Calculated properties

At the PBEsol level, strontiofluorite (strontium fluoride) (-1.6% (001) biaxial strain) shows a calculated minimum vertical band gap of 6.988 eV. According to LDA, wurtzite beryllium oxide has a m_h* (harmonic average over directions) of 1.052 m_0. According to PBEsol, ScNi2Si2 (space group I4/mmm) has an a-axis length of 3.776 Å, a c lattice constant of 9.516 Å, a ρ of 5.348 g/cm^3 and an average nearest-neighbor distance of 2.382 Å. As measured, it has a = 3.806, c = 9.579 Å (tetragonal). According to PET-OMAD-S (machine-learned potential), ordered Cd0.5Hg0.5S (space group R3m, #160) has a bulk modulus B of 59 GPa.